According to MEAM (force field), Cr8Co in I4/mmm, No. 139 has a volume of 11.7 Å3/atom.
At the r2SCAN+rVV10 level, Ba2SrAlO in P4/mmm shows a volume of 30.6 Å3/atom.
At the SevenNet-l3i5 (machine-learned potential) level, SrLaO4 in C2/m, No. 12 shows a volume of 16.7 Å3/atom.
According to GGA-PBEsol, PtCu5 in P4/mmm has a volume of 12.0 Å3/atom.